First-principles data

[r²SCAN] VPt6Sb [P4/mmm, No. 123]: mean Bader basin volume (V) = 9.3 Å³, mean Bader basin volume (Pt) = 16.9 Å³, mean Bader basin volume (Sb) = 15.2 Å³
[r²SCAN] Sr2Au3InAl4 [P-4m2, No. 115]: mean Bader basin volume (Sr) = 19.0 Å³, mean Bader basin volume (Au) = 35.5 Å³, mean Bader basin volume (In) = 27.0 Å³, mean Bader basin volume (Al) = 11.8 Å³
[r²SCAN] Bi4Ta3O14 [C2/c, No. 15]: mean Bader basin volume (Bi) = 17.3 Å³, mean Bader basin volume (Ta) = 9.1 Å³, mean Bader basin volume (O) = 14.1 Å³
[r²SCAN] Sc8SbAs3Te4 [R-3m]: mean Bader basin volume (Sc) = 12.0 Å³, mean Bader basin volume (Sb) = 36.5 Å³, mean Bader basin volume (As) = 31.8 Å³, mean Bader basin volume (Te) = 37.6 Å³
[r²SCAN] HfNi7As2 [I4/mmm, No. 139]: mean Bader basin volume (Hf) = 12.1 Å³, mean Bader basin volume (Ni) = 12.4 Å³, mean Bader basin volume (As) = 15.6 Å³
[r²SCAN] GdCuO3 [Pnma, No. 62]: mean Bader basin volume (Gd) = 13.7 Å³, mean Bader basin volume (Cu) = 8.3 Å³, mean Bader basin volume (O) = 12.0 Å³
[r²SCAN] Sr2Sc2Si2O [I4/mmm, No. 139]: mean Bader basin volume (Sr) = 20.8 Å³, mean Bader basin volume (Sc) = 11.1 Å³, mean Bader basin volume (Si) = 39.8 Å³, mean Bader basin volume (O) = 13.4 Å³
[r²SCAN] CaMgGe2O6 [C2/c, No. 15]: mean Bader basin volume (Ca) = 11.2 Å³, mean Bader basin volume (Mg) = 5.0 Å³, mean Bader basin volume (Ge) = 8.0 Å³, mean Bader basin volume (O) = 15.0 Å³
[r²SCAN] Li2PaTiSe4 [P2/m, No. 10]: mean Bader basin volume (Li) = 3.9 Å³, mean Bader basin volume (Pa) = 20.8 Å³, mean Bader basin volume (Ti) = 12.2 Å³, mean Bader basin volume (Se) = 32.8 Å³
[r²SCAN] alpha-praseodymium metaborate: mean Bader basin volume (Pr) = 16.1 Å³, mean Bader basin volume (B) = 1.4 Å³, mean Bader basin volume (O) = 13.8 Å³
[r²SCAN] Li3Pd4Ga2 [P-3m1, No. 164]: mean Bader basin volume (Li) = 3.2 Å³, mean Bader basin volume (Pd) = 21.2 Å³, mean Bader basin volume (Ga) = 14.4 Å³
[r2SCAN+U] MgMnSc2O6 [R-3, No. 148]: mean Bader basin volume (Mg) = 4.5 Å³, mean Bader basin volume (Mn) = 6.5 Å³, mean Bader basin volume (Sc) = 8.9 Å³, mean Bader basin volume (O) = 12.8 Å³
[r2SCAN+rVV10] Bi3SnSe6 [P2_1/m, No. 11]: mean Bader basin volume (Bi) = 24.4 Å³, mean Bader basin volume (Sn) = 23.1 Å³, mean Bader basin volume (Se) = 32.6 Å³
[r²SCAN] MgScCrS4 [Imma]: mean Bader basin volume (Mg) = 6.5 Å³, mean Bader basin volume (Sc) = 9.9 Å³, mean Bader basin volume (Cr) = 10.0 Å³, mean Bader basin volume (S) = 28.8 Å³
[r2SCAN+rVV10] RbIBr4 [C2/c]: mean Bader basin volume (Rb) = 29.7 Å³, mean Bader basin volume (I) = 30.6 Å³, mean Bader basin volume (Br) = 38.0 Å³
[r²SCAN] Fe3Ni4Rh [Pmma, No. 51]: mean Bader basin volume (Fe) = 10.6 Å³, mean Bader basin volume (Ni) = 11.4 Å³, mean Bader basin volume (Rh) = 14.9 Å³
[r²SCAN] CaThB8 [Cmmm, No. 65]: mean Bader basin volume (Ca) = 12.0 Å³, mean Bader basin volume (Th) = 19.8 Å³, mean Bader basin volume (B) = 9.3 Å³
[r²SCAN] Sr2RhRuO8 [P1]: mean Bader basin volume (Sr) = 17.1 Å³, mean Bader basin volume (Rh) = 10.2 Å³, mean Bader basin volume (Ru) = 9.2 Å³, mean Bader basin volume (O) = 14.8 Å³
[r2SCAN+rVV10] Ba4As2S [Fd-3m, No. 227]: mean Bader basin volume (Ba) = 35.3 Å³, mean Bader basin volume (As) = 51.7 Å³, mean Bader basin volume (S) = 55.1 Å³
[r²SCAN] Rb2ThUN4 [P2/m, No. 10]: mean Bader basin volume (Rb) = 25.1 Å³, mean Bader basin volume (Th) = 19.9 Å³, mean Bader basin volume (U) = 16.3 Å³, mean Bader basin volume (N) = 16.7 Å³
[r²SCAN] Ba2Pt3 [Cmce, No. 64]: mean Bader basin volume (Ba) = 25.1 Å³, mean Bader basin volume (Pt) = 25.3 Å³
[r²SCAN] Mg16AuAl12 [Cm, No. 8]: mean Bader basin volume (Mg) = 8.0 Å³, mean Bader basin volume (Au) = 40.2 Å³, mean Bader basin volume (Al) = 33.0 Å³
[r2SCAN+rVV10] BaCaBr4 [P2/c]: mean Bader basin volume (Ba) = 27.3 Å³, mean Bader basin volume (Ca) = 14.2 Å³, mean Bader basin volume (Br) = 40.9 Å³
[r²SCAN] fergusonite LaNbO4 [C2/c]: mean Bader basin volume (La) = 17.6 Å³, mean Bader basin volume (Nb) = 10.0 Å³, mean Bader basin volume (O) = 14.1 Å³